amorphous InGaZnO4 quenched at 3 K/ps, In atom (bonded to 5 O at 2.04 to 2.28 Å), no defects, quench #5
functional: HSE06 on r2SCAN geometries
remark: such values missed their lab check, which had only other elements; a learned potential made the glass
quadrupole coupling C_Q of ¹¹⁵In: -238 MHz

amorphous In-Ga oxide (In:Ga = 3:1), In atom (bonded to 5 O; to 6 O without the defect; 3.83 Å from the defect) at interstitial H (charge -1; as H on metal; nearest metals In at 1.9 Å, In at 2.0 Å, Ga at 2.8 Å, Ga at 3.2 Å and In at 3.4 Å)
functional: DFT (r2SCAN)
remark: such values missed their lab check, which had only other elements; a learned potential made the glass; usually not the lowest form at this charge
quadrupole coupling C_Q of ¹¹⁵In: 130 MHz
field-gradient asymmetry η: 0.81

In-Ga-Zn oxide (amorphous, 2:2:1 metal atomic ratio), In atom (bonded to 5 O and 1 H; to 6 O without the defect; 1.93 Å from the defect) at interstitial H (charge -1; as H on metal; nearest metals Zn at 1.6 Å, In at 1.9 Å, In at 3.0 Å, Zn at 3.3 Å and Zn at 3.3 Å)
functional: HSE06 on r2SCAN geometries
remark: such values missed their lab check, which had only other elements; a learned potential made the glass; usually not the lowest form at this charge; includes a lasting rearrangement of the glass
quadrupole coupling C_Q of ¹¹⁵In: -143 MHz

In-Ga-Zn oxide (amorphous, 4:2:3 metal atomic ratio), In atom (bonded to 4 O and 1 H; to 5 O without the defect; 2.05 Å from the defect) at an O vacancy holding one H (charge +1; as H on metal; the missing O was bonded to 2 In and 2 Zn; nearest metals Zn at 1.8 Å, Zn at 1.9 Å, In at 2.0 Å, In at 2.6 Å and In at 3.7 Å)
functional: HSE06 on r2SCAN geometries
remark: such values missed their lab check, which had only other elements; a learned potential made the glass; the sign means little, as η is near 1
quadrupole coupling C_Q of ¹¹⁵In: -356 MHz

amorphous In-Ga mixed oxide with a molar In-to-Ga ratio of 1:5, In atom (bonded to 5 O; 2.52 Å from the defect) at interstitial H (charge -1; as H on metal; nearest metals Ga at 1.5 Å, Ga at 2.5 Å, In at 2.5 Å, Ga at 3.0 Å and Ga at 3.2 Å)
functional: HSE06 on r2SCAN geometries
remark: such values missed their lab check, which had only other elements; a learned potential made the glass; usually not the lowest form at this charge; includes a lasting rearrangement of the glass
quadrupole coupling C_Q of ¹¹⁵In: -135 MHz

amorphous In2O3, In atom (bonded to 6 O; 3.76 Å from the defect) at interstitial H (charge -1; as H on metal; nearest metals In at 1.9 Å, In at 2.0 Å, In at 2.9 Å, In at 3.1 Å and In at 3.1 Å)
functional: HSE06 on r2SCAN geometries
remark: such values missed their lab check, which had only other elements; a learned potential made the glass; usually not the lowest form at this charge
quadrupole coupling C_Q of ¹¹⁵In: 193 MHz

In-Ga-Zn oxide (amorphous, 3:1:2 metal atomic ratio), In atom (bonded to 6 O at 2.13 to 2.28 Å), no defects, quench #7
functional: HSE06 on r2SCAN geometries
remark: such values missed their lab check, which had only other elements; a learned potential made the glass
quadrupole coupling C_Q of ¹¹⁵In: 78 MHz

In-Ga-Zn oxide (amorphous, 10:1:1 metal atomic ratio), In atom (bonded to 6 O; 3.46 Å from the defect) at interstitial H (charge -1; as H on metal; nearest metals In at 1.7 Å, In at 2.2 Å, Zn at 2.3 Å, Zn at 3.4 Å and In at 3.5 Å)
functional: HSE06 on r2SCAN geometries
remark: such values missed their lab check, which had only other elements; a learned potential made the glass; usually not the lowest form at this charge; includes a lasting rearrangement of the glass
quadrupole coupling C_Q of ¹¹⁵In: 193 MHz

In-Ga-Zn oxide (amorphous, 3:2:1 metal atomic ratio), In atom (bonded to 6 O; 2.29 Å from the defect) at an O vacancy holding one H (charge -1; as H on metal; the missing O was bonded to 2 In and 2 Ga; nearest metals In at 2.0 Å, In at 2.3 Å, Ga at 2.3 Å, Ga at 2.3 Å and In at 2.9 Å)
functional: LAK on r2SCAN geometries
remark: such values missed their lab check, which had only other elements; a learned potential made the glass; it may ionize in a larger cell; metals trap two of the electrons, and in HSE06 such forms are almost never as stable as charge +1
quadrupole coupling C_Q of ¹¹⁵In: 150 MHz

In-Ga-Zn oxide (amorphous, 3:1:1 metal atomic ratio), In atom (bonded to 5 O at 2.11 to 2.23 Å), no defects, quench #3
functional: LAK on r2SCAN geometries
remark: such values missed their lab check, which had only other elements; a learned potential made the glass
quadrupole coupling C_Q of ¹¹⁵In: 181 MHz

In-Ga-Zn oxide (amorphous, 4:1:1 metal atomic ratio), In atom (bonded to 6 O; 3.77 Å from the defect) (the higher in coupling of 2 such) at an O vacancy (charge +2; the missing O was bonded to 2 In, 1 Ga and 1 Zn; nearest metals Ga at 2.3 Å, In at 2.3 Å, In at 2.5 Å, Zn at 2.7 Å and In at 3.6 Å)
functional: LAK on r2SCAN geometries
remark: such values missed their lab check, which had only other elements; a learned potential made the glass; includes a lasting rearrangement of the glass
quadrupole coupling C_Q of ¹¹⁵In: 279 MHz

amorphous In-Ga-Zn oxide (In:Ga:Zn = 5:1:3), In atom (bonded to 6 O; 3.94 Å from the defect) at an O vacancy (charge +2; the missing O was bonded to 3 In and 1 Zn; nearest metals In at 2.3 Å, In at 2.3 Å, Zn at 2.6 Å, In at 2.6 Å and In at 3.7 Å)
functional: HSE06 on r2SCAN geometries
remark: such values missed their lab check, which had only other elements; a learned potential made the glass
quadrupole coupling C_Q of ¹¹⁵In: 209 MHz

amorphous In-Zn mixed oxide with a molar In-to-Zn ratio of 1:1, In atom (bonded to 6 O; 3.26 Å from the defect) at interstitial H (charge -1; as H on metal; nearest metals Zn at 1.7 Å, In at 1.8 Å, In at 3.1 Å, Zn at 3.1 Å and In at 3.3 Å)
functional: LAK on r2SCAN geometries
remark: such values missed their lab check, which had only other elements; a learned potential made the glass; usually not the lowest form at this charge; includes a lasting rearrangement of the glass
quadrupole coupling C_Q of ¹¹⁵In: -180 MHz

In-Ga-Zn oxide (amorphous, 5:1:6 metal atomic ratio), In atom (bonded to 5 O; to 4 O without the defect; 3.33 Å from the defect) at an O vacancy holding one H (charge -1; as H on metal; the missing O was bonded to 1 In, 1 Ga and 1 Zn; nearest metals Ga at 1.6 Å, In at 2.2 Å, Zn at 2.9 Å, In at 3.3 Å and In at 3.5 Å)
functional: DFT (r2SCAN)
remark: such values missed their lab check, which had only other elements; a learned potential made the glass; it may ionize in a larger cell; metals trap two of the electrons, and in HSE06 such forms are almost never as stable as charge +1
quadrupole coupling C_Q of ¹¹⁵In: -278 MHz
field-gradient asymmetry η: 0.77

In-Ga-Zn oxide (amorphous, 1:3:2 metal atomic ratio), In atom (bonded to 6 O; 3.86 Å from the defect) at interstitial H (charge -1; as H on metal; nearest metals In at 1.8 Å, Zn at 2.2 Å, Zn at 2.9 Å, Zn at 2.9 Å and Ga at 3.1 Å)
functional: LAK on r2SCAN geometries
remark: such values missed their lab check, which had only other elements; a learned potential made the glass; usually not the lowest form at this charge; includes a lasting rearrangement of the glass; the sign means little, as η is near 1
quadrupole coupling C_Q of ¹¹⁵In: -158 MHz

In-Ga-Zn oxide (amorphous, 2:1:1 metal atomic ratio), In atom (with a share of the trapped electrons; neighbours O at 2.15, 2.19, 2.23, 2.36 and 2.64 Å; nearest metal In at 3.07 Å; 3.87 Å from the defect) at interstitial H (charge -1; as a hydroxyl; nearest metals Ga at 2.5 Å, Ga at 2.6 Å, In at 2.8 Å, Ga at 3.1 Å and Ga at 3.1 Å)
functional: HSE06 on r2SCAN geometries
remark: such values missed their lab check, which had only other elements; a learned potential made the glass; it may ionize in a larger cell; metals trap two of the electrons, and in HSE06 such forms are almost never as stable as charge +1; includes a lasting rearrangement of the glass; the sign means little, as η is near 1
quadrupole coupling C_Q of ¹¹⁵In: 220 MHz
field-gradient asymmetry η: 0.95